Computed values

Q: What does DD-RSH-CAM give for the point defect La_{Ti} in rhombohedral barium titanate?
A: The displacement of the La atom from the lattice site (charge +1) is 0.20 Å.